Task: estimate the transition-state theory on r2SCAN+rVV10 result for tris(acetylacetonato)ruthenium adsorbed on a full inhibitor layer of acetic acid (bound by AcOH + OH* → C2H3O2* + H2O; 0.7 per nm²) on methylated amorphous SiO2 (a model of SiOCH), with 2.8 Si-CH3 and 1.4 OH per nm² (1.45 nm² cell, gas at 10 Pa) (remark: not checked against measurements; crowded by its periodic images; one patch of a glass that a learned potential made; the slab may have a lower form; with estimated vibrations).
Answer: log10 of the equilibrium fractional coverage of the molecular (non-dissociated) precursor state at 250 °C, ignoring its reactions -6.4